VPtS4 (C2/m, monoclinic), 2D slab, 1-layer slab; DFT (LDA); D(E) averaged from about 0.2 eV below to about 0.2 eV above EF: 0.447 states/eV per atom; spin polarisation in the vicinity of the Fermi level: 7.28 %; maximum spin magnetic moment on a single atom: 0.715 μ_B
InGaS2 (C2/m); DFT (LDA) (remark: doubtful: it includes the strain energy of another functional's geometry); formation energy per atom: -0.65 eV per atom
Sc4HfAl2 (R-3m); DFT-r2SCAN; lattice constant a: 4.861 Å; unit-cell edge length c: 21.97 Å; ρ_calc: 4.568 g cm⁻³; mean NN distance: 2.880 Å; closest atom–atom distance: 2.820 Å
TaIr7 (Fm-3m, cubic), neutral Ir vacancy defect (VIr) (next to 10 Ir and 2 Ta), tantalum-rich, 32 atoms/cell; DFT-r2SCAN (remark: doubtful); energy of formation: 1.94 eV
Al5P3AsSb (R3m, rhombohedral), Te dopant on a P site (TeP) (site 2 of 3), 1 out of 12; DFT-PBEsol; calculated E_LUMO − E_HOMO: 0.000 eV
V3Cr3W2 (C2, monoclinic); DFT-r2SCAN; ρ_calc: 10.66 g cm⁻³; mean NN distance: 2.543 Å; lattice constant a: 5.161 Å; unit-cell edge length b: 8.401 Å; unit-cell edge length c: 5.152 Å; β angle of the conventional unit cell: 109.4 degrees
B20 CoSi (P2_13, cubic), Mo dopant on a Co site (MoCo), 1 out of 16; PBEsol+DMFT; maximum dynamically screened moment of a d shell in the paramagnetic state: 0.140 μ_B; max. instantaneous d moment: 1.656 μ_B
Hf3TiS3Se5 (Pm); vdW-DF-cx; calculated E_gap: 0.21 eV
Heusler LiNi2Ge (Fm-3m), neutral Ni-on-Ge antisite, 32-atom cell, from the pure elements; PET-OMat-S (machine-learned potential); energy of formation: 1.65 eV
Hf3S2SeTe3 (Cm, monoclinic), neutral Hf vacancy defect (VHf) (next to 3 S, 2 Se and 1 Te), pure-element reservoirs, 27-atom supercell; DFT-r2SCAN (remark: doubtful: it includes the strain energy of another functional's geometry); energy of formation: 5.67 eV
Y2CoAl (P4/mmm, tetragonal); WC; calculated E_gap: 0.00 eV
AuSnSb2 (I-42d, tetragonal), In dopant on a Sn site (InSn), 1 out of 8; BEEF-vdW (remark: doubtful: it includes the strain energy of another functional's geometry); ΔE_sub: 0.10 eV
Mo2C (P-31m), Re substituting for Mo, 1 in 18; r2SCAN+rVV10; D(E) averaged from about 0.4 eV below to about 0.4 eV above EF: 0.625 states/eV per atom
RhPt2 (I4/mmm, tetragonal), neutral Pt vacancy defect (VPt), 27-atom host supercell; r2SCAN+D3(BJ); D(E) averaged from about 0.4 eV below to about 0.4 eV above EF: 1.437 states/eV per atom
alpha-Na2UO4(100) slab, 14.2 Å thick; DFT-r2SCAN; electron affinity (EA): 4.11 eV
NaMoIn2F6 (P4/mmm, tetragonal); DFT-r2SCAN; volume: 15.9 Å³/atom